We ran HSE06 on a (10-1)-oriented SrSnSiS4 surface (space group P21/m) (terminated by Sr over S, from the bulk band edges) and found that its ionisation energy is 5.44 eV.

We ran HSE06 on a (0001)-oriented MgBr2 surface (space group P-3m1) (terminated by Br over Mg, from the bulk band edges) and found that its ionisation energy is 7.97 eV.

When a (10-11)-oriented SrIr2P2 surface (space group P3221) (terminated by a half-occupied layer of Ir over P, Ir and P, from the bulk band edges) is calculated with r2SCAN, the ionisation energy is 4.22 eV.

We ran HSE06 on the (11-1) surface of Cu2ZnSiTeS3 (space group Cm) (ending in half a plane of Zn over S, from the bulk band edges) and found that its ionisation energy is 5.62 eV.

We ran r2SCAN on the (100) surface of Cu5Sc5O13 (space group P1) (ending in Cu over O, from the bulk band edges) and found that its ionisation energy is 5.12 eV.

When a (110)-oriented CuAlTeS surface (space group Cc) (terminated by Te over Al, from the bulk band edges) is calculated with HSE06, the ionisation energy is 5.89 eV.

We ran r2SCAN on a (01-12)-oriented Ba3Ga2ZrO8 surface (space group P-3m1) (terminated by O (out of BaO2) over BaO and Ga, from the bulk band edges) and found that its ionisation energy is 5.47 eV.

When a (010)-oriented AgMnInTe3 surface (space group Cm) (terminated by AgMnInTe3 over AgMnInTe3, from the bulk band edges) is calculated with HSE06, the ionisation energy is 5.48 eV.

We ran r2SCAN on a (1110)-oriented Be5Te3Se2 surface (space group I-4m2) (terminated by Be5Te3Se2 over Be5Te3Se2, from the bulk band edges) and found that its ionisation energy is 5.50 eV.

When a (10-10)-oriented BaSr2O3 surface (space group P-3m1) (terminated by O (out of SrO) over Sr (out of SrO) and BaO, from the bulk band edges) is calculated with HSE06, the ionisation energy is 5.48 eV.

We ran HSE06 on a (100)-oriented LaNiSb surface (space group F-43m) (terminated by a half-occupied layer of Ni over LaSb, from the bulk band edges) and found that its ionisation energy is 3.71 eV.

We ran r2SCAN+U on a (100)-oriented Co4B6O13 surface (space group I-43m) (terminated by a half-occupied layer of B over 2 Co, from the bulk band edges) and found that its ionisation energy is 7.45 eV.

We ran HSE06 on a (100)-oriented Rb5GeP3 surface (space group Pnma) (terminated by Rb over Rb and P, from the bulk band edges) and found that its ionisation energy is 2.69 eV.

When the (12-1) surface of Y2Si2O7 (space group P21/m) (ending in 2 O over 2 O and O, from the bulk band edges) is calculated with r2SCAN, the ionisation energy is 8.06 eV.

When the (100) surface of AgPdF6 (space group P-1) (ending in F over 2 F, from the bulk band edges) is calculated with HSE06, the ionisation energy is 10.19 eV.

We ran r2SCAN+U on the (11-20) surface of Ni2ScSbO6 (space group R3) (ending in O over O, O and Ni2ScSb, from the bulk band edges) and found that its ionisation energy is 7.25 eV.

We ran r2SCAN on a (001)-oriented Sr2SnO4 surface (space group P42/ncm) (terminated by 2 O over 2 Sr, from the bulk band edges) and found that its ionisation energy is 4.60 eV.

We ran r2SCAN+rVV10 on a (10-1)-oriented YScTe3 surface (space group P21/m) (terminated by Te over Te and Sc, from the bulk band edges) and found that its ionisation energy is 5.32 eV.

When a (10-11)-oriented Ti2Ru3As2 surface (space group R3m) (terminated by a half-occupied layer of As over Ru, Ti, Ru, As and Ru, from the bulk band edges) is calculated with HSE06, the ionisation energy is 4.20 eV.

We ran HSE06 on a (110)-oriented CsCN7 surface (space group P212121) (terminated by N over N (out of CsN), 2 N (out of CN4), 2 N (out of 3 N), C, CsN, N (out of 3 N), CN2 (out of CN4), Cs (out of CsN), N and N, from the bulk band edges) and found that its ionisation energy is 6.54 eV.

When a (101)-oriented CaCr2O4 surface (space group Pnma) (terminated by O over O and Cr, from the bulk band edges) is calculated with r2SCAN+U, the ionisation energy is 5.90 eV.

When a (11-20)-oriented Ba3Co(CN)3 surface (space group P63/m) (terminated by N over Ba, CN and Ba, from the bulk band edges) is calculated with HSE06, the ionisation energy is 2.04 eV.

When a (11-26)-oriented LiTaF6 surface (space group R-3) (terminated by a half-occupied layer of F over F, a half-occupied layer of F and LiTa, from the bulk band edges) is calculated with r2SCAN, the ionisation energy is 10.96 eV.

We ran r2SCAN on a (110)-oriented SrAlB3O7 surface (space group Cmme) (terminated by a half-occupied layer of BO over O, from the bulk band edges) and found that its ionisation energy is 7.87 eV.